Simulation summary

[r²SCAN] Ir9NiW2 in P4/mmm: product of resistivity and electron mean free path along the least favourable axis = 19.9 ×10⁻¹⁶ Ω m²
[HSE06] SnSc4N2S in P-6m2: calculated band gap in the presence of spin-orbit coupling = 0.00 eV
[r2SCAN+U+rVV10] fluckite CaMn(HAsO4)2·2H2O: avg. Bader charge (Ca) = 1.66 e, avg. Bader charge (Mn) = 1.60 e, avg. Bader charge (H) = 0.64 e, avg. Bader charge (As) = 2.83 e, avg. Bader charge (O) = -1.27 e
[r²SCAN] Mg8B5N10I in Imma: elastic stiffness constant C44 = 33.6 GPa, elastic stiffness constant C55 = 14.1 GPa, elastic stiffness constant C66 = 14.8 GPa
[r2SCAN+rVV10] ZrNaRbBr6 in P-31c: closest Zr–Br contact distance = 2.64 Å, closest Na–Br contact distance = 2.92 Å, closest Rb–Br contact distance = 3.36 Å
[r²SCAN] BiRhSm in Pnma: average volume per atom = 23.1 Å³/atom
[r²SCAN] gallium tantalate in Pnc2: Pugh ratio (K/G) = 2.52, longitudinal speed of sound = 6.33 km/s, transverse speed of sound = 3.23 km/s, mean acoustic wave velocity = 3.61 km/s, Debye temperature (Θ_D) = 489 K, minimum lattice thermal conductivity = 1.5 W/(m·K)
[r2SCAN+rVV10] C16H16CdO10S in C2: pressure derivative of the band gap = -54.9 meV/GPa, calculated band gap volume deformation potential = 0.99 eV, calculated direct-gap volume deformation potential a_V = 1.02 eV, modulus of hydrostatic compression = 18.1 GPa
[r²SCAN] SnNb2O6 in C2/c: average atomic basin volume of tin from Bader analysis = 20.4 Å3, average atomic basin volume of niobium from Bader analysis = 9.2 Å3, average atomic basin volume of oxygen from Bader analysis = 13.1 Å3
[r2SCAN+rVV10] C5H7N9 in Pc: bulk modulus = 18 GPa
[r²SCAN] SnAuPd2 in Fm-3m: theoretical density = 13 g/cm^3
[HSE06] TiTlCs2OF5 in I4mm: calculated minimum direct energy gap = 5.08 eV, calculated band gap in the presence of spin-orbit coupling = 5.04 eV, calculated direct gap E_g,dir with spin-orbit coupling included = 5.04 eV
[r²SCAN] Bi2O7Se in P1: hole effective density of states (Nv) at 300 K = 2.1e+20 per cm³, ΔE to next VB (same spin) = 0.04 eV, energy distance to the opposite-spin VBM = 0.01 eV
[r²SCAN] Zn5Lu2Ba3O11 in F-43m: CBM effective mass = 0.39 mₑ
[r2SCAN+rVV10] Bi2Ba4S in I4/mmm: Pugh ratio (K/G) = 2.04, longitudinal speed of sound = 3.04 km/s, transverse speed of sound = 1.66 km/s, mean acoustic wave velocity = 1.85 km/s, Debye temperature (Θ_D) = 156 K, minimum lattice thermal conductivity = 0.28 W/(m·K)
[r2SCAN+rVV10] C8H15NO2 in P-1: energy above the convex hull = 76 meV atom⁻¹, atomisation energy per atom = 4.45 eV per atom, theoretical density = 1.38 g/cm^3